DFT results

dissociation step *CHCHC → *CHC + *CH on the (101̄1) facet of Ru by harmonic transition-state theory on optB88-vdW//rev-vdW-DF2 (remark: the same calculation in rev-vdW-DF2 missed its lab check on barriers) => 200 °C forward rate constant, log10(k/s⁻¹) 7.3, 300 °C forward rate constant, log10(k/s⁻¹) 8.3, 400 °C forward rate constant, log10(k/s⁻¹) 9.0, log10 of the reverse rate coefficient in s⁻¹ per surface site at 300 °C, for unit coverages of the reacting species 2.0